Q: What does Boltzmann equation in PET-MAD, on a structure that the potential relaxed and DFT didn't give for NaAg₂BiO₄ (P2/c, monoclinic) (temperature: 300)?
A: The average lattice thermal conductivity at room temperature from the Boltzmann transport equation with a machine-learned potential is 0.92 W/mK, the κ_L along the highest-κ_L direction (BTE, MLIP, 300 K) is 1.20 W/mK, the LTC in the most thermally resistive direction at room temperature from the phonon Boltzmann equation with MLIP force constants is 0.77 W/mK, the κ_ph anisotropy ratio (max/min, 300 K, MLFF + BTE) is 1.57, the κ_L,avg (300 K, isotopically pure, BTE, MLIP) is 0.92 W/mK and the mean ratio of phonon linewidth to phonon frequency at room temperature from the Boltzmann equation with MLIP force constants is 6.5 %.

Task: estimate the HSE06+D3 result for PbI₂ (P6₃/mmc, hexagonal).
Answer: calculated minimum direct band gap 2.88 eV, crystal density 6.41 g/cm^3 and energy above the convex hull of competing phases 83 meV per atom
Experiment gives PbI2 (P-3m1) a band gap of 2.6 eV (300 K) and a density of 6.16 g/cm³ (specific gravity).

Task: estimate the isotropic Eliashberg theory in r2SCAN result for NaBa₃N (P6₃/mmc, hexagonal).
Answer: superconducting critical temperature T_c from the isotropic Eliashberg equations 0.0 K

Q: What does r2SCAN+D4 give for GeSe₂ (Pna2₁, orthorhombic)?
A: The E_form is -0.28 eV/atom.
When GeSe2 (phase not stated) is measured, the formation enthalpy is -93.2 kJ/mol (single crystal, 298.15 K, mean of two discrepant calorimetric methods, uncertainty 12 kJ/mol, fluorine combustion).